Calculated properties

hybrid DFT (HSE06) run on nitrided SiO2 on the (0001) and (000-1) faces of 4H-SiC, C atom (bonded to 1 H at 1.10 Å and 3 Si at 1.90 to 2.15 Å; 2.2 Å from the defect's centre; 0.9 Å into the amorphous SiO2 from the interface at the Si face (0001) of 4H-SiC) at an O vacancy (charge +1; spin moment 1 μB; 2.0 Å into the amorphous SiO2 from the interface at the Si face (0001) of 4H-SiC) in a stack (remark: one small model of the interface; atoms move off their sites; the carrier is trapped on other atoms nearby) finished: ground-state IAO charge of C = -0.91 e